Simulation summary

formula, case, functional, remark, E_mix (reference: SbGaSe₂Te and SbGaSe₂S sheets of the same type) [meV per atom]
Sb₃Ga₃Se₆TeS₂, 2D sheet, PBE+D3(BJ), doubtful: it includes the strain energy of another functional's geometry, -3.536